DFT results

Task: estimate the r2SCAN+rVV10 result for O-deficient, Sm-doped monoclinic Hf₀.₅Zr₀.₅O₂ (P21/c), 18.8% of cation sites holding Sm and 4.69% of O sites empty for charge neutrality (zero external stress, random alloy modelled by one Hf₁₃Zr₁₃Sm₆O₆₁ SQS).
Answer: ρ 7.741 g/cm³ and effective phonon frequency of the polar modes 327 1/cm

Q: What does r2SCAN+rVV10 give for tin-doped HfO₂ in the polar Pca2_1 phase, Sn on 6.25% of cation sites (zero external stress, random alloy modelled by one Hf₃₀Sn₂O₆₄ SQS)?
A: The ρ is 10.366 g/cm³ and the effective phonon frequency of the polar modes is 310 1/cm.

Q: What does r2SCAN+rVV10 give for calcium- and tin-codoped wurtzite AlN, with 12.5% and 12.5% of cation sites occupied, respectively (zero external stress, random alloy modelled by one Al₃₆Ca₆Sn₆N₄₈ SQS)?
A: The ρ is 3.847 g/cm³, the effective polar phonon wavenumber perpendicular to c is 583 1/cm and the effective polar phonon frequency along the c axis is 533 1/cm.

Task: estimate the DFT-PBEsol result for antisite disorder in NiAl [Pm-3m] (long-range order parameter 0.75, where 1 is ordered and 0 random).
Answer: mass density 5.95 g/cm³ and ΔV/V_0 vs. the defect-free crystal with equal site count (uncertainty ≥ 0.5 percentage points) 2.4 %

Task: estimate the r2SCAN+rVV10 result for monoclinic (P21/c) Hf0.5Zr0.5O2 with Ti on 12.5% of the cation sites (clamped to the polar phase's (001) plane at 0% biaxial strain, in its own lowest orientation, one quasi-random Hf14Zr14Ti4O64 cell).
Answer: ρ 7.670 g/cm³ and effective phonon frequency of the polar modes 334 1/cm

Q: What does r2SCAN+rVV10 give for tetragonal P42/nmc ZrO₂ with La and Nb substituting 12.5% and 12.5% of the cations, respectively (zero external stress, random alloy modelled by one Zr₂₄La₄Nb₄O₆₄ SQS) (remark: the tetragonal cell is distorted, and is tetragonal only on average)?
A: The ρ is 6.140 g/cm³ and the effective phonon frequency of the polar modes is 242 1/cm.

Q: What does r2SCAN+rVV10 give for lithium- and silicon-codoped wurtzite AlN, with 4.17% and 8.33% of cation sites occupied, respectively (zero external stress, random alloy modelled by one Al₄₂Si₄Li₂N₄₈ SQS)?
A: The ρ is 3.252 g/cm³, the effective polar phonon wavenumber perpendicular to c is 673 1/cm and the effective polar phonon frequency along the c axis is 616 1/cm.

Task: estimate the r2SCAN+rVV10 result for wurtzite AlN alloyed with Y at 8.33% of the cation sites ((0001) growth plane, -2% biaxial strain, disorder represented by a single quasi-random Al₄₄Y₄N₄₈ supercell).
Answer: ρ 3.611 g/cm³, effective polar phonon wavenumber perpendicular to c 663 1/cm and effective polar phonon frequency along the c axis 597 1/cm

Task: estimate the r2SCAN+rVV10 result for tetragonal P42/nmc ZrO₂ with Al and W substituting 6.25% and 3.12% of the cations, respectively (zero external stress, random alloy modelled by one Zr₂₉Al₂WO₆₄ SQS) (remark: the tetragonal cell is distorted, and is tetragonal only on average).
Answer: ρ 6.025 g/cm³ and effective phonon frequency of the polar modes 231 1/cm

Task: estimate the DFT-PBEsol result for Ru₆₅O₃₅ as a non-crystalline solid (melt-and-quench method) (remark: not fully relaxed; a learned potential made the glass).
Answer: ρ 9.65 g/cm³

Task: estimate the DFT-PBEsol result for randomly distributed substitutional Ti on Al sites in AlTi [No. 123] (c = 2.9/100 per lattice site, or 6% relative to Al sites only).
Answer: mass density 3.99 g/cm³ and ΔV/V_0 vs. the defect-free crystal with equal site count (uncertainty ≥ 0.5 percentage points) 0.3 %

Task: estimate the r2SCAN+rVV10 result for O-deficient, La-doped monoclinic HfO₂ (P21/c), 6.25% of cation sites holding La and 1.56% of O sites empty for charge neutrality (coherent with the (001) plane of the polar phase at -2% biaxial strain, in its own most stable orientation, one SQS supercell (Hf₃₀La₂O₆₃)).
Answer: ρ 10.209 g/cm³ and effective phonon frequency of the polar modes 348 1/cm

Q: What does r2SCAN+rVV10 give for tetragonal (P42/nmc) HfO₂ doped with 12.5 at.% Ce (cation basis) (zero external stress, random alloy modelled by one Hf₂₈Ce₄O₆₄ SQS) (remark: the tetragonal cell is distorted, and is tetragonal only on average)?
A: The ρ is 10.046 g/cm³ and the effective phonon frequency of the polar modes is 272 1/cm.

Task: estimate the r2SCAN+rVV10 result for tetragonal (P42/nmc) Hf0.5Zr0.5O2 with La on 6.25% of the cation sites, Ti on 3.12% of the cation sites and compensating vacancies on 1.56% of the O sites (stress-free, one quasi-random Zr15Hf14La2TiO63 cell) (remark: the tetragonal cell is distorted, and is tetragonal only on average).
Answer: ρ 7.953 g/cm³ and effective phonon frequency of the polar modes 207 1/cm

Task: estimate the r2SCAN+rVV10 result for monoclinic (P21/c) ZrO2 with La on 6.25% of the cation sites and compensating vacancies on 1.56% of the O sites (clamped to the polar phase's (001) plane at +2% biaxial strain, in its own lowest orientation, one quasi-random Zr30La2O63 cell).
Answer: ρ 5.816 g/cm³ and effective phonon frequency of the polar modes 330 1/cm

Task: estimate the r2SCAN+rVV10 result for monoclinic (P21/c) ZrO2 with Si on 6.25% of the cation sites, with the dopants filling adjacent cation planes in turn, normal to the polar phase's b axis (stress-free, Zr30Si2O64 cell) (remark: the monoclinic phase is strongly distorted).
Answer: ρ 5.694 g/cm³ and effective phonon frequency of the polar modes 356 1/cm

Task: estimate the r2SCAN+rVV10 result for tetragonal (P42/nmc) Hf0.5Zr0.5O2 with Sc on 12.5% of the cation sites and compensating vacancies on 3.12% of the O sites (clamped to the polar phase's (111) plane at +2% biaxial strain, in its own lowest orientation, one quasi-random Hf14Zr14Sc4O62 cell) (remark: the tetragonal cell is distorted, and is tetragonal only on average).
Answer: ρ 7.629 g/cm³ and effective phonon frequency of the polar modes 250 1/cm

Task: estimate the r2SCAN+rVV10 result for tetragonal (P42/nmc) ZrO₂ doped with 9.38 at.% Ce (cation basis) (zero external stress, random alloy modelled by one Zr₂₉Ce₃O₆₄ SQS).
Answer: ρ 6.212 g/cm³ and effective phonon frequency of the polar modes 218 1/cm

Q: What does r2SCAN+rVV10 give for wurtzite GaN alloyed with Sc at 58.3% of the cation sites (zero external stress, random alloy modelled by one Sc₂₈Ga₂₀N₄₈ SQS)?
A: The ρ is 4.538 g/cm³, the effective polar phonon wavenumber perpendicular to c is 537 1/cm and the effective polar phonon frequency along the c axis is 359 1/cm.

Q: What does r2SCAN+rVV10 give for wurtzite ZnO alloyed with Ca at 8.33% of the cation sites ((0001) growth plane, -1% biaxial strain, disorder represented by a single quasi-random Zn₄₄Ca₄O₄₈ supercell)?
A: The ρ is 5.500 g/cm³, the effective polar phonon wavenumber perpendicular to c is 407 1/cm and the effective polar phonon frequency along the c axis is 384 1/cm.

Task: estimate the r2SCAN+rVV10 result for wurtzite AlN alloyed with B at 8.33% of the cation sites ((0001) growth plane, +1% biaxial strain, disorder represented by a single quasi-random Al₄₄B₄N₄₈ supercell).
Answer: ρ 3.260 g/cm³, effective polar phonon wavenumber perpendicular to c 653 1/cm and effective polar phonon frequency along the c axis 609 1/cm

Q: What does r2SCAN+rVV10 give for polar orthorhombic (Pca21) ZrO₂ with Al on 6.25% of the cation sites and compensating vacancies on 1.56% of the O sites ((111) growth plane, 0% biaxial strain, disorder represented by a single quasi-random Zr₃₀Al₂O₆₃ supercell)?
A: The ρ is 5.869 g/cm³ and the effective phonon frequency of the polar modes is 275 1/cm.

Q: What does r2SCAN+rVV10 give for wurtzite AlN with Sc on 50% of the cation sites ((0001) film at -3% biaxial strain, one quasi-random Al24Sc24N48 cell)?
A: The ρ is 3.485 g/cm³, the effective polar phonon wavenumber perpendicular to c is 607 1/cm and the effective polar phonon frequency along the c axis is 485 1/cm.

Task: estimate the r2SCAN+rVV10 result for Gd-doped tetragonal (P42/nmc) Hf₀.₅Zr₀.₅O₂ with Gd on 6.25% of cation sites and compensating vacancies on 1.56% of O sites (coherent with the (001) plane of the polar phase at +3% biaxial strain, in its own most stable orientation, one SQS supercell (Hf₁₅Zr₁₅Gd₂O₆₃)) (remark: the tetragonal cell is distorted, and is tetragonal only on average).
Answer: ρ 7.864 g/cm³ and effective phonon frequency of the polar modes 256 1/cm

Task: estimate the r2SCAN+rVV10 result for titanium-doped HfO₂ in the polar Pca2_1 phase, Ti on 12.5% of cation sites ((001) growth plane, 0% biaxial strain, disorder represented by a single quasi-random Hf₂₈Ti₄O₆₄ supercell).
Answer: ρ 9.907 g/cm³ and effective phonon frequency of the polar modes 291 1/cm

Task: estimate the r2SCAN+rVV10 result for polar orthorhombic (Pca21) ZrO2 with Ce on 6.25% of the cation sites ((001) film at -2% biaxial strain, one quasi-random Zr30Ce2O64 cell).
Answer: ρ 6.264 g/cm³ and effective phonon frequency of the polar modes 314 1/cm

Q: What does r2SCAN+rVV10 give for tetragonal (P42/nmc) Hf0.5Zr0.5O2 with Ce on 12.5% of the cation sites (clamped to the polar phase's (111) plane at -2% biaxial strain, in its own lowest orientation, one quasi-random Hf14Zr14Ce4O64 cell) (remark: the tetragonal cell is distorted, and is tetragonal only on average)?
A: The ρ is 8.113 g/cm³ and the effective phonon frequency of the polar modes is 217 1/cm.

Task: estimate the DFT-PBEsol result for randomly placed W vacancies in W2N [I41/amd] (6.2 per 100 lattice sites, or 9% of the W sites).
Answer: mass density 16.6 g/cm³ and ΔV/V_0 vs. the defect-free crystal with equal site count (uncertainty ≥ 0.5 percentage points) -2.3 %

Task: estimate the r2SCAN+rVV10 result for polar orthorhombic (Pca21) HfO2 with La on 6.25% of the cation sites and Ta on 6.25% of the cation sites ((001) film at 0% biaxial strain, one quasi-random Hf28La2Ta2O64 cell).
Answer: ρ 10.239 g/cm³ and effective phonon frequency of the polar modes 295 1/cm

Q: What does DFT-r2SCAN give for amorphous Ta4N5 (remark: not checked against measurements; a learned potential made the glass)?
A: The density is 12.26 g/cm³ and the rough bulk modulus is 240 GPa.

Task: estimate the r2SCAN+rVV10 result for polar orthorhombic (Pca21) HfO₂ with Ba on 3.12% of the cation sites and compensating vacancies on 1.56% of the O sites ((111) growth plane, +3% biaxial strain, disorder represented by a single quasi-random Hf₃₁BaO₆₃ supercell).
Answer: ρ 10.015 g/cm³ and effective phonon frequency of the polar modes 263 1/cm

Task: estimate the rev-vdW-DF2 result for solid Zr(C13H14)(OMe)(Me) (C13H14 has SMILES CC(C)(c1ccc[cH-]1)c1ccc[cH-]1) (molecular crystal, space group P21/c, 4 formula units per primitive cell).
Answer: mass density 1.524 g/cm³ and unit-cell length along the unique axis 14.198 Å